Si(100)-(2×1), with one OH and one H on each dimer, and every OH on the same side of the row, reaction O-H* + O-SiH2Cl* → (O)2SiH2* + HCl (later ligand exchange; following O-H* + SiH2Cl2 → O-SiH2Cl* + HCl; the grafted Si is bonded to one O of the surface), 1.18 nm² cell; r²SCAN+rVV10; ZPE contribution to the activation energy -0.01 eV; ZPE contribution to the reaction energy, taken to the separated products -0.11 eV